We ran PBE on Na$_2$MnS$_2$ (Ibam) and found that its maximum on-site magnetic moment is 3.59 μB, its volume magnetization μ$_{0M}$ is 0.00 T and its FM stabilisation energy against the most favourable competing order is -445 meV per magnetic atom.
When Ba$_8$PdTe$_5$O$_{24}$ (P2$_1$/m) is calculated with r2SCAN (remark: the magnetic order is undecided), the maximum on-site magnetic moment is 1.19 μB, the volume magnetization μ$_{0M}$ is 0.00 T and the FM stabilisation energy against the most favourable competing order is -79 meV per magnetic atom.
When NdMnRh$_3$B (P6/mmm) is calculated with r2SCAN (remark: 4f moments left out), the maximum on-site magnetic moment is 3.88 μB, the volume magnetization μ$_{0M}$ is 0.00 T, the absolute DOS spin polarization at E$_F$ is 0.0 % and the FM stabilisation energy against the most favourable competing order is -74 meV per magnetic atom.
We ran r2SCAN+U on FeAl(PO$_4$)$_2$ (P1) and found that its maximum on-site magnetic moment is 3.85 μB, its volume magnetization μ$_{0M}$ is 0.00 T and its FM stabilisation energy against the most favourable competing order is -3.3 meV per magnetic atom.
We ran r2SCAN on Y2NbBe4S (P3m1) and found that its maximum on-site magnetic moment is 0.22 μB, its volume magnetization μ$_{0M}$ is 0.07 T and its absolute DOS spin polarization at E$_F$ is 39 %.
When V2FeB7 (R-3m) is calculated with r2SCAN, the maximum on-site magnetic moment is 1.81 μB, the volume magnetization μ$_{0M}$ is 0.00 T, the absolute DOS spin polarization at E$_F$ is 0.0 % and the FM stabilisation energy against the most favourable competing order is -20 meV per magnetic atom.
When LiCuMnTe$_2$ (Fdd2) is calculated with r2SCAN, the maximum on-site magnetic moment is 4.30 μB, the volume magnetization μ$_{0M}$ is 0.00 T and the FM stabilisation energy against the most favourable competing order is -80.6 meV per magnetic atom.
When FeTiO3 (P1) is calculated with r2SCAN+U, the maximum on-site magnetic moment is 3.37 μB and the FM stabilisation energy against the most favourable competing order is -27.8 meV per magnetic atom. When FeTiO3 (ilmenite, R-3) is measured, the ordered moment is 4 μB (for Fe).
We ran r2SCAN+U on MnF$_3$ (Cmcm) and found that its maximum on-site magnetic moment is 3.16 μB, its volume magnetization μ$_{0M}$ is 0.00 T and its FM stabilisation energy against the most favourable competing order is -13 meV per magnetic atom. Experimentally, MnF3 (monoclinic, C2/c) has an ordered moment of 4 μB (for Mn, neutron diffraction).
When CsTi2BrCl4 (Cmmm) is calculated with r2SCAN+U+rVV10, the maximum on-site magnetic moment is 1.50 μB, the volume magnetization μ$_{0M}$ is 0.00 T and the FM stabilisation energy against the most favourable competing order is -87.7 meV per magnetic atom.
When Mn$_2$CuGa (P4/mmm) is calculated with r2SCAN (remark: the magnetic order is undecided), the maximum on-site magnetic moment is 3.72 μB and the absolute DOS spin polarization at E$_F$ is 0.0 %.
We ran r2SCAN+U on Al$_3$MoO$_6$ (R3) and found that its maximum on-site magnetic moment is 1.73 μB, its volume magnetization μ$_{0M}$ is 0.00 T and its FM stabilisation energy against the most favourable competing order is -3 meV per magnetic atom.
We ran r2SCAN+U+rVV10 on WF$_3$ (Im-3) and found that its maximum on-site magnetic moment is 1.50 μB, its volume magnetization μ$_{0M}$ is 0.00 T and its FM stabilisation energy against the most favourable competing order is -18.3 meV per magnetic atom.
We ran r2SCAN on KBaRuO4 (I4mm) and found that its maximum on-site magnetic moment is 1.33 μB, its volume magnetization μ$_{0M}$ is 0.00 T and its FM stabilisation energy against the most favourable competing order is -89 meV per magnetic atom.
When Fe$_6$NiAs (I4/mmm) is calculated with r2SCAN, the maximum on-site magnetic moment is 2.88 μB, the volume magnetization μ$_{0M}$ is 2.10 T, the absolute DOS spin polarization at E$_F$ is 55 % and the FM stabilisation energy against the most favourable competing order is 172.8 meV per magnetic atom.
We ran r2SCAN+U on Ba3Fe2O6 (I4/mmm) and found that its maximum on-site magnetic moment is 3.72 μB, its volume magnetization μ$_{0M}$ is 0.00 T and its FM stabilisation energy against the most favourable competing order is -168 meV per magnetic atom.
We ran r2SCAN+U on Ba$_3$Fe$_4$MoO$_{12}$ (R3) and found that its maximum on-site magnetic moment is 3.72 μB, its volume magnetization μ$_{0M}$ is 0.00 T and its FM stabilisation energy against the most favourable competing order is -312 meV per magnetic atom.
We ran r2SCAN on CsZrVF$_7$ (Cmcm) and found that its maximum on-site magnetic moment is 2.27 μB, its volume magnetization μ$_{0M}$ is 0.00 T and its FM stabilisation energy against the most favourable competing order is -1 meV per magnetic atom.
When CsMgFeSeS2 (Cmcm) is calculated with r2SCAN+rVV10, the maximum on-site magnetic moment is 3.46 μB, the volume magnetization μ$_{0M}$ is 0.00 T and the FM stabilisation energy against the most favourable competing order is -214.9 meV per magnetic atom.
When SrTcCoSi$_2$ (P4/nmm) is calculated with r2SCAN (remark: the magnetic order is undecided), the maximum on-site magnetic moment is 0.74 μB, the volume magnetization μ$_{0M}$ is 0.06 T, the absolute DOS spin polarization at E$_F$ is 1 % and the FM stabilisation energy against the most favourable competing order is -0.2 meV per magnetic atom.
We ran r2SCAN on Fe$_3$ZrF$_{13}$ (R-3m) and found that its maximum on-site magnetic moment is 4.00 μB, its volume magnetization μ$_{0M}$ is 0.00 T and its FM stabilisation energy against the most favourable competing order is -130 meV per magnetic atom.
We ran r2SCAN+U on Sr$_2$CrTcO$_6$ (I4/m) and found that its maximum on-site magnetic moment is 2.27 μB, its volume magnetization μ$_{0M}$ is 0.10 T, its absolute DOS spin polarization at E$_F$ is 100 % and its FM stabilisation energy against the most favourable competing order is -212 meV per magnetic atom.
When IrOF$_2$ (C2/c) is calculated with r2SCAN (remark: the magnetic order is undecided), the maximum on-site magnetic moment is 0.07 μB, the volume magnetization μ$_{0M}$ is 0.04 T, the absolute DOS spin polarization at E$_F$ is 58 % and the FM stabilisation energy against the most favourable competing order is 2 meV per magnetic atom.
We ran r2SCAN on UCo$_4$B$_4$ (P4$_2$/nmc) and found that its maximum on-site magnetic moment is 1.53 μB, its volume magnetization μ$_{0M}$ is 0.00 T, its absolute DOS spin polarization at E$_F$ is 0.0 % and its FM stabilisation energy against the most favourable competing order is -10 meV per magnetic atom.
We ran PBE on MnFe$_2$ZrTe$_2$ (P-4m2) and found that its maximum on-site magnetic moment is 3.39 μB, its volume magnetization μ$_{0M}$ is 0.33 T, its absolute DOS spin polarization at E$_F$ is 100 % and its FM stabilisation energy against the most favourable competing order is 4 meV per magnetic atom.
We ran r2SCAN on Cu$_2$MnTaO$_6$ (C2/m) and found that its maximum on-site magnetic moment is 2.82 μB, its volume magnetization μ$_{0M}$ is 0.23 T, its absolute DOS spin polarization at E$_F$ is 100 % and its FM stabilisation energy against the most favourable competing order is 768 meV per magnetic atom.
We ran r2SCAN on Sc$_5$As$_3$P (P4/nmm) (remark: the magnetic order is undecided) and found that its maximum on-site magnetic moment is 0.34 μB and its absolute DOS spin polarization at E$_F$ is 12 %.
When SrMn2O3 (Immm) is calculated with r2SCAN+U, the maximum on-site magnetic moment is 3.99 μB, the volume magnetization μ$_{0M}$ is 0.00 T and the FM stabilisation energy against the most favourable competing order is -107 meV per magnetic atom.
When BaIr2O6 (P-31m) is calculated with r2SCAN, the maximum on-site magnetic moment is 0.40 μB, the volume magnetization μ$_{0M}$ is 0.00 T, the absolute DOS spin polarization at E$_F$ is 0.0 % and the FM stabilisation energy against the most favourable competing order is -12.5 meV per magnetic atom.
We ran r2SCAN on LiFeCr4S8 (F-43m) and found that its maximum on-site magnetic moment is 3.53 μB, its volume magnetization μ$_{0M}$ is 0.33 T and its FM stabilisation energy against the most favourable competing order is -105.9 meV per magnetic atom.
We ran r2SCAN on NdMnZnGe$_2$ (I-4m2) (remark: 4f moments left out; the magnetic order is undecided) and found that its maximum on-site magnetic moment is 3.61 μB, its volume magnetization μ$_{0M}$ is 0.44 T, its absolute DOS spin polarization at E$_F$ is 26 % and its FM stabilisation energy against the most favourable competing order is 2 meV per magnetic atom.
When CeCu3Ru4O12 (No. 204) is calculated with r2SCAN+U, the maximum on-site magnetic moment is 0.80 μB, the volume magnetization μ$_{0M}$ is 0.17 T and the absolute DOS spin polarization at E$_F$ is 100 %.